Simulation summary

[DFT (PBEsol)] Ga6AlP5As2 [Cm], neutral As vacancy (site 2 of 2), 42-atom cell (remark: doubtful): net magnetic moment of the simulation cell (spin only) = 0.193 Bohr magnetons, maximum local spin moment = 0.027 Bohr magnetons
[r2SCAN meta-GGA] CrIn2SbO8 [Cmmm], fluorine substituting for oxygen (next to 1 Cr), 1/16 substitution: net magnetic moment of the simulation cell (spin only) = 3 Bohr magnetons, maximum local spin moment = 1.650 Bohr magnetons
[DFT-LDA] RbBC4N4 [I41/a], neutral C-on-B antisite, 40-atom cell: net magnetic moment of the simulation cell (spin only) = 1 Bohr magnetons, maximum local spin moment = 0.129 Bohr magnetons
[r2SCAN meta-GGA] BeCd4Te5 [I-4], thallium substituting for cadmium, 1/12 substitution: net magnetic moment of the simulation cell (spin only) = 0.998 Bohr magnetons, maximum local spin moment = 0.163 Bohr magnetons
[WC] α-TeO2, manganese substituting for tellurium, 1/16 substitution: net magnetic moment of the simulation cell (spin only) = 3 Bohr magnetons, maximum local spin moment = 2.492 Bohr magnetons
[PBEsol+D3] Ga4Al4Te3Se5 [P3m1], antimony substituting for selenium (site 2 of 5), 1/20 substitution (remark: doubtful: the moment doesn't fit the electron count, so bands are partly filled on this k-mesh): net magnetic moment of the simulation cell (spin only) = 0.878 Bohr magnetons, maximum local spin moment = 0.244 Bohr magnetons
[N12] InAlSe3 [Cc], germanium substituting for indium, 1/6 substitution (remark: doubtful): net magnetic moment of the simulation cell (spin only) = 0.430 Bohr magnetons, maximum local spin moment = 0.068 Bohr magnetons
[HLE17] Ruddlesden–Popper Sr3Ti2O7 [I4/mmm], Mo substituting for Sr (12-fold site), 16.7% Mo: net magnetic moment of the simulation cell (spin only) = 2 Bohr magnetons, maximum local spin moment = 2.317 Bohr magnetons
[DFT (PBEsol)] Mg4HfSnO8 [F-43m], neutral lithium in an interstitial position, 28-atom supercell (remark: doubtful): net magnetic moment of the simulation cell (spin only) = 0.109 Bohr magnetons, maximum local spin moment = 0.015 Bohr magnetons
[WC] Y2LuScO6 [P-6m2], chlorine substituting for oxygen (next to 3 Lu), 1/18 substitution (remark: doubtful): net magnetic moment of the simulation cell (spin only) = 0.313 Bohr magnetons, maximum local spin moment = 0.073 Bohr magnetons
[TM] SrZnB2O5 [C2], neutral vacant boron site, 27-atom supercell: net magnetic moment of the simulation cell (spin only) = 1 Bohr magnetons, maximum local spin moment = 0.459 Bohr magnetons
[r2SCAN+rVV10] Sr3CoPtO6 [R-3c], iron substituting for cobalt, 1/4 substitution: net magnetic moment of the simulation cell (spin only) = 13 Bohr magnetons
[DFT (PBEsol)] IrCoZn [I4mm], copper substituting for cobalt, 1/9 substitution (remark: doubtful): net magnetic moment of the simulation cell (spin only) = 8.609 Bohr magnetons
[r2SCAN+rVV10] Ba3Ru2NiO9 [P-3m1], Co substituting for Ru, 1 in 4 (remark: not the ground state): net magnetic moment of the simulation cell (spin only) = 17 Bohr magnetons, maximum local spin moment = 3.080 Bohr magnetons
[HISS] MnPd14Ag [P4/mmm], neutral oxygen in an interstitial position, 32-atom supercell: net magnetic moment of the simulation cell (spin only) = 13.04 Bohr magnetons, maximum local spin moment = 4.470 Bohr magnetons
[DFT-LDA] LiBaSb [P63/mmc], Zn substituting for Li, 1 in 8 (remark: doubtful): net magnetic moment of the simulation cell (spin only) = 0.000 Bohr magnetons, maximum local spin moment = 0.000 Bohr magnetons